a single Pt adatom at a close-packed step of Ni(100) | RPBE (remark: the same calculation in r2SCAN+rVV10 missed its lab check on barriers; the search for paths was incomplete; a saddle lies slightly off the traced path) | hopping barrier on the upper terrace 0.923 eV | barrier for descending the step by a hop, from its upper edge 1.174 eV | Ehrlich-Schwoebel barrier by a hop (descent saddle less terrace saddle) 0.216 eV | barrier for descending the step by exchange, from its upper edge 0.855 eV | Ehrlich-Schwoebel barrier by exchange (descent saddle less terrace saddle) -0.103 eV
a single Ir adatom at a B step (with a triangular microfacet) of Zr(0001) | DFT (PBEsol) (remark: the same calculation in r2SCAN+rVV10 missed its lab check on barriers) | hopping barrier on the upper terrace 0.386 eV | hopping barrier along the step's foot 0.082 eV | barrier for descending the step by a hop, from its upper edge 2.003 eV | Ehrlich-Schwoebel barrier by a hop (descent saddle less terrace saddle) 1.560 eV | barrier for descending the step by exchange, from its upper edge 0.215 eV | Ehrlich-Schwoebel barrier by exchange (descent saddle less terrace saddle) -0.228 eV
isolated Pt adatom at the B-type step (triangular microfacet) on Mg(0001) | RPBE (remark: the same calculation in r2SCAN+rVV10 missed its lab check on barriers; the adatom is metastable, as it's lower once it enters or rearranges the surface) | hopping barrier on the upper terrace 0.177 eV | hopping barrier along the step's foot 0.423 eV | barrier for descending the step by a hop, from its upper edge 0.619 eV | Ehrlich-Schwoebel barrier by a hop (descent saddle less terrace saddle) 0.443 eV
a single Sn adatom at a close-packed step of W(110) | RPBE (remark: the same calculation in r2SCAN+rVV10 missed its lab check on barriers) | hopping barrier on the upper terrace 0.400 eV | hopping barrier along the step's foot 0.337 eV | barrier for descending the step by a hop, from its upper edge 0.622 eV | Ehrlich-Schwoebel barrier by a hop (descent saddle less terrace saddle) 0.424 eV